Computed values

At the r²SCAN+U level, Be5Co3O8 (C2) shows a calculated density of 4.26 g cm⁻³ and a ΔE vs. competing phases of 94 meV atom⁻¹.
According to DFT (r2SCAN), LuAuAl (P-62m) has a calculated density of 11.16 g cm⁻³, a ΔE vs. competing phases of -82 meV atom⁻¹, a cohesive energy per atom of 4.63 eV/atom and a total DOS at the Fermi energy of 0.49 per eV per atom.
According to r²SCAN+U, CoAsO4 (Imma) has a calculated density of 5.10 g cm⁻³.
According to DFT (r2SCAN), Li3Mn4Ni5Ge4 (P-43m) has a calculated density of 6.99 g cm⁻³, a ΔE vs. competing phases of 29 meV atom⁻¹, a cohesive energy per atom of 3.84 eV/atom and a total DOS at the Fermi energy of 0.33 per eV per atom.